Computed values

With PET-OMat-S (machine-learned potential), we obtain for Cd$_5$ZnNiMn (space group Amm2, no. 38) (remark: doubtful: the cell and its end members may not have kept one structure) an energy of mixing from MnNiZn6 and MnNiCd6 in the P4/mmm structure of 16.86 meV/atom.
Calculations on Cd$_3$Zn$_3$NiMn (space group Amm2, no. 38) with DFT-LDA (remark: doubtful: it includes the strain energy of another functional's geometry) yield an energy of mixing from MnNiZn6 and MnNiCd6 in the P4/mmm structure of 80.47 meV/atom.